α-cristobalite SiO2(101) surface with 4.9 single silanol groups per nm², band of the bend of OH bonded to Si (mixed with the Si-O stretch of OH bonded to Si; motion of the slab's own bonds; the lower in wavenumber of 2 such; one mode per cell) at the reacting site before the step O-SiMe3* + SiCl4 → O-SiCl3* + SiMe3Cl (earlier: SiMe3(NMe2) binds at O-H and loses NMe2 as HNMe2), slab model with a cell area of 1.6 nm²
functional: rev-vdW-DF2
remark: such values missed their lab check in r2SCAN+rVV10
harmonic vibrational wavenumber ν̃: 866 cm-1